Calculated properties

According to r2SCAN+rVV10, Ga₄HgSb₄Te in R3m has a total DOS at the Fermi energy calculated with SOC of 0.002 per eV per atom.
According to r2SCAN meta-GGA, HoInPt in P6̄2m has an average net Bader charge per Ho atom of 1.65 e, an average net Bader charge per Pt atom of -1.76 e and an average net Bader charge per In atom of 0.12 e.
According to HSE06 hybrid DFT, Ba3Nb2MoO9 in P-3m1 has a calculated E_g of 0.00 eV.
According to r2SCAN+U, Sr3CrNb2O9 in P-3m1 has a net magnetization of 0.13 Bohr magnetons per atom.